Computed values

fluorinated wurtzite ZnO(10-10) slab, 11.9 F per nm², surface O atom (bonded to 3 Zn, and to Xe of the adsorbate; 1.4 Å below the adsorbate-free surface's top heavy atom) beside reacted XeF2 (split into FXe (on O) and F (on Zn)), coverage 0.75 per nm²
functional: PBEsol ΔSCF on r²SCAN+rVV10 geometries
remark: its lab check passed, but had no case like this; the surface is metastable, as it has a lower form; other products may be lower
O 1s binding energy (referenced to the vacuum level of the adsorbate-free surface, calibrated to one measured line): 537.54 eV
O 1s relative binding energy (substrate line set to zero): 0.35 eV

bare C54-phase TiSi2(001), N atom (bonded to 2 C and Si; one of 3 alike) of intact adsorbed SiH(NMe2)3, coverage 0.64 per nm²
functional: RPBE ΔSCF on r²SCAN+rVV10 geometries
remark: its lab check passed, but had no case like this; the thin slab distorts; the surface is metastable, as it has a lower form; the hole is probably overscreened in this small cell
N 1s BE (vs. E_F, one-point calibration to experiment): 399.41 eV

β-Si3N4(0001) (NH2: 6.0 nm⁻², NH: 6.0 nm⁻²), etch step (*N)2ZrF2 + HF(g) → (*N)ZrF3 + *NH (HF breaking the Zr-N back bond; once the site has reacted with 1 HF; Zr in place of the reacting Si atom; the site also has a dative bond to *NH; the site also has a dative bond to *NH2), 1.50 nm² cell
functional: r²SCAN+rVV10
slab HOMO energy vs. vacuum before the reaction step: -4.74 eV
lowest unoccupied orbital energy of the initial slab on the absolute vacuum scale: -0.93 eV
change in surface-normal dipole per cell with products adsorbed vs. the pre-reaction surface (outward positive): -0.28 e Å

W2C in P-31m, Zn on W's site, rich limits set by the pure elements or spontaneous vacancies, ignoring other compounds
functional: PBEsol on r²SCAN geometries
remark: not checked against measurements
dissolution energy of Zn from bulk Zn (W-rich): 1.36 eV
dissolution energy of Zn from bulk Zn (C-rich): 1.25 eV

bare tetragonal SrTiO3(001), TiO2-ended, ordered monolayer of the thiol C6H6S (R-SH → RS* + H*, R = phenyl, H* on a surface anion), 4.95 molecules per nm², 3 per cell
functional: r²SCAN+rVV10 on rev-vdW-DF2 geometries
remark: not checked against measurements; not every molecule is bonded to the surface; protons moved, so the layer isn't quite the equation's product
ΔE_rxn per molecule (vs uncoated surface + gas, negative if favourable): -1.34 eV

amorphous indium gallium zinc oxide with an atomic ratio of In:Ga:Zn = 2:1:3, O atom (neighbours Zn at 1.91 Å (which has 4 O), Zn at 1.91 Å (4 O), In at 2.02 Å (5 O)), defect-free, quenched sample 5, 1 eV broadening, energy scale calibrated to ZnO's measured peak
functional: LAK with a full core hole on r²SCAN geometries
remark: not checked against measurements; a learned potential made the glass
X-ray absorption cross-section σ at O K-edge peak 1 of 3: 0.95 Mb
σ_peak (O K-edge, 2nd of 3 peaks): 0.86 Mb
O K-edge NEXAFS cross section at the 3rd of 3 maxima: 0.46 Mb

(001)-oriented monoclinic P21/c Hf0.5Zr0.5O2 between two Ta-ended TaN(111) electrodes, short-circuited, 8 cation planes thick, ordered alloy, clamped to the polar phase's lattice, twofold axis a along the polar phase's long axis, rock-salt TaN strained to fit the film, abrupt single-domain model, at the narrower of its two interfaces
functional: r²SCAN+rVV10
remark: not checked against measurements; the film reconstructed here
interplanar distance from the film's interfacial cation layer to the nearest electrode plane: 2.60 Å
rumpling of the electrode's first atomic plane: 0.44 Å
QTAIM charge per unit area on the closer half of the electrode: 3.80 e/nm²
mean Bader charge q_Bader of the film's outermost O: -1.34 e
height of the film's outermost O atom relative to its last cation plane: 1.39 Å

gallium nitride (GaN), As–Ca defect pair (AsN–CaGa), charge +3
functional: DFT (r2SCAN)
Bader charge of one Ga atom 3.5 Å from the defect center (3rd highest of 3 distinct values at that distance): 1.42 e
Bader charge of one Ga atom 3.5 Å from the defect center (2nd highest of 3 distinct values at that distance): 1.50 e
Bader charge of one Ga atom 3.5 Å from the defect center (highest of 3 distinct values at that distance): 1.56 e
atoms-in-molecules (AIM) charge of one nitrogen atom 3.5 Å from the defect's center: -1.61 e
N Bader charge (mean of 2 atoms, 3.6 Å from defect centre): -1.62 e
Ga Bader charge (mean of 2 atoms, 3.6 Å from defect centre): 1.49 e

reaction of adsorbed Al(N(CH3)2)2 with adsorbed RuCl2(CO)3 to give adsorbed Al(N(CH3)2)2Cl and RuCl(CO)3 on the Al/Ru-terminated (110) surface of RuAl
functional: RPBE//rev-vdW-DF2
remark: this method puts whole depositions too far uphill
reaction energy E_rxn, non-interacting separate adsorbates: -1.06 eV

Al(CH3)2Cl* → Al(CH3)2* + Cl* on I-precovered, Al-terminated Al3Ta(110) (5.7 I/nm²), 1.4 nm² cell
functional: rev-vdW-DF2
remark: this method missed its lab check on clean surfaces' barriers; the layer rearranges into a higher form than its reference, and a lower one may exist; the clean surface was searched harder than the layer; it binds differently on the clean surface; the clean surface's value is doubtful
change in transition-state energy from the clean surface, with both energies relative to the gas: 0.56 eV

•N=Si2 center near the interface of Si3N4 on Si(001), 3.3 Å into the amorphous Si3N4 from interface 2
functional: HISS
remark: one site in one model; one charge is only metastable; the same calculation in HSE06 missed its lab check
E_t − E_v (+1/0), Si: -0.64 eV
E_t − E_v (0/-1), Si: -0.10 eV

S diffusion along the coincidence interface of Ir(111) with bcc Ta(110), matched at 6:5 surface cells, rotated by 19.5°, Ta strained by 0.8% and -1.3%
functional: DFT (r2SCAN)
remark: this method missed its lab check; an idealized interface; metastable, as the host can rebuild around the defect; may depend on the cell's width; the defect probably lies lower away from the interface
activation energy in the easiest direction minus the bulk value: -2.17 eV
difference between grain-boundary and bulk activation energies plus segregation energy (lowest-barrier direction): -3.76 eV

HfZrO4 in Pc, Si on Hf's site next to a vacancy of O, on the O site with 2 Hf + 1 Zr neighbours at a mean 2.11 Å, net spin 1 μB at charge +1 and 0 μB at charge 0, in a metastable form at charge +1
functional: DD-r²SCAN + one-dimensional multiphonon theory with HSE06 coupling
remark: it has rearranged away from the named sites; one charge is never the lowest (negative U); the host also self-traps holes; such values missed their lab check badly, and real capture can be far faster
hole capture cross section by direct multiphonon emission at 300 K for the defect in charge state 0: 3.5e-22 cm²

divanadium nitride (V2N) in P-31m, trigonal, Ga solute, rich limits set by the pure elements or spontaneous vacancies, ignoring other compounds
functional: PBEsol on r²SCAN geometries
remark: not checked against measurements
equilibrium interstitial diffusion activation energy Q in the V-rich limit, measured from its lowest-energy site: 3.97 eV
equilibrium interstitial diffusion activation energy Q in the N-rich limit, measured from its lowest-energy site: 5.65 eV

Si etch reaction in which HF(aq) and H3O⁺(aq) cleave the Si-Si bond of the model cluster Si(SiH3)3-SiH3, 3 further explicit waters, etchant at 1 mol/L, its parts already together, direct path with no adduct
functional: ωB97M-V/C-PCM//B3LYP-D4
remark: this method missed its lab check
G(reactant complex) − G(separated reactants) at 25 °C: 38.3 kJ mol⁻¹
ΔG_TS vs. isolated reactants (Si–F formation + Si–Si scission + 3 H transfers, T = 25 °C): 193.1 kJ mol⁻¹
ΔG_PC relative to isolated reactants (T = 25 °C): -25.3 kJ mol⁻¹

In-Zn-O in the amorphous phase (In:Zn at. ratio 1:2), In atom (bonded to 4 O; to 5 O without the defect; 2.75 Å from the defect) at an O vacancy holding one H (charge +1; as H on metal; the missing O was bonded to 2 In and 2 Zn; nearest metals Zn at 1.9 Å, In at 2.3 Å, Zn at 2.6 Å, In at 2.7 Å and Zn at 3.1 Å)
functional: HSE06 on r²SCAN geometries
remark: such values missed their lab check, which had only other elements; a learned potential made the glass
¹¹⁵In quadrupole coupling C_Q (eQV_zz/h): -111 MHz

the reactant complex of the gas-phase ligand exchange Ir(Me-amd)(CO)2 + Al(CH3)3 → Ir(CH3)(CO)2 + Al(Me-amd)(CH3)2, singlet; Me-amd: N,N'-dimethylacetamidinate
functional: r²SCAN-D4//ωB97X-D3(BJ)
remark: not checked against measurements
enthalpy at 298 K with respect to the infinitely separated reactants: -84.3 kJ mol⁻¹

amorphous indium gallium zinc oxide with an atomic ratio of In:Ga:Zn = 1:2:1, O atom (bonded to 1 In and 2 Ga at 1.84 to 2.18 Å), defect-free, quenched sample 5
functional: HSE06 on r²SCAN geometries
remark: such values missed their lab check; a learned potential made the glass
¹⁷O quadrupole coupling constant (C_Q): 6.01 MHz

the gas-phase protolysis ReF6 + HCl → ReClF5 + HF
functional: ωB97X-D3(BJ)
entropy of activation at 298 K with respect to the free reactants (doublet channel, 1 bar standard state): -143.9 J/(mol K)
ΔZPE‡ (doublet, relative to separated reactants): 5.2 kJ mol⁻¹

wet chemical oxidation of the Si-Si bond of Si(SiH3)(OH)2-SiH3 (Si cluster model) with aqueous Br2, 3 further explicit waters, etchant at 1 mol/L, one-step oxidation
functional: PBE0-D3(BJ)/SMD//B3LYP-D4
remark: this method missed its lab check
G(reactant complex) − G(separated reactants) at 25 °C: 17.9 kJ mol⁻¹
free-energy barrier relative to infinitely separated reactants, 2 Si-Br bonds form, Si-Si breaks, Br-Br breaks, 25 °C: 44.6 kJ mol⁻¹
ΔG_PC relative to isolated reactants (T = 25 °C): -321.4 kJ mol⁻¹

reconstructed bare m-HfO2 (001), with O swapped for 2 F at 5.7 nm⁻², recoil ejection of F from the surface, kick along the outward normal to the F atom, which has 1 F-Hf bond to the surface and is outermost, 1.06 nm² cell at 0 K, one trajectory after a recoil of 8.017 eV
functional: r²SCAN molecular dynamics
remark: the fragment may still share charge with the slab where its flight was stopped
maximum restoring force on the F atom: 3.73 eV/Å
fluorine height increase Δh at peak force: 0.54 Å
polar ejection angle θ as the F clears the surface: 11 °
kinetic energy of F parallel to the surface at the moment of escape: 0.07 eV
instantaneous kinetic energy of the substrate atoms as the F breaks clear: 0.24 eV
displacement of the most displaced slab atom as the fluorine atom clears the surface: 0.25 Å

In-Ga-O in the amorphous phase (In:Ga at. ratio 2:1), In atom (bonded to 5 O; 3.90 Å from the defect) at interstitial H (charge +1; as a hydroxyl; nearest metals Ga at 2.5 Å, In at 2.7 Å, In at 2.8 Å, Ga at 3.1 Å and In at 3.1 Å)
functional: HSE06 on r²SCAN geometries
remark: such values missed their lab check, which had only other elements; a learned potential made the glass; includes a lasting rearrangement of the glass
¹¹⁵In quadrupole coupling C_Q (eQV_zz/h): 186 MHz

4H-SiC in P63mc, Cl on C's site next to P on C's site, 4H polytype, charge 0, Cs symmetry, local vibrational mode: the highest of 3, mainly a stretch of Si-P, in a phonon gap
functional: DFT (r2SCAN)
mode kinetic energy fraction on the defect P: 0.23
fractional contribution of a nearby carbon atom to the kinetic energy of the mode (greater of 2 such contributions): 0.20
fraction of the mode's kinetic energy on a Si atom 2.09 Å from the defect's P atom: 0.18
fraction of the mode's kinetic energy on a nearby C atom (smaller contribution of 2 such atoms): 0.11
fraction of the mode's kinetic energy on a Si atom 2.15 Å from the defect's P atom: 0.02
fraction of the mode's kinetic energy on a Si atom 2.12 Å from the defect's P atom: 0.02

tantalum replacing one molybdenum atom 2.4 Å beneath the silicon-terminated (10-11) face of hexagonal MoSi2
functional: rev-vdW-DF2
Ta–Mo nearest-neighbour distance: 3.12 Å